First-principles data

| crystal | space group | theory | result |
|---|---|---|---|
| A15 Mo3Os | - | r²SCAN | Re(ε) at 633 nm -11; optical dielectric constant (imaginary part, 633 nm) 36 |
| Y2NiAu3Al4 | P-4m2 | r²SCAN | DOS(EF) (with SOC) 0.47 per eV per atom |
| CaY3Co | Pm-3m | r²SCAN | unscreened free-electron (Drude) plasma energy 2.38 eV; lowest plasmon energy 10.83 eV; quasi-static Q_LSPR (−ε1/ε2) at 633 nm 0.23; solar absorptivity of the opaque material 44 %; visible light transmittance of a 10 nm film 30 %; average imaginary part of the interband relative permittivity (800–2500 nm) 27 |
| Sc4Ni2RhCu | R-3m | r²SCAN | E_form -0.56 eV per atom |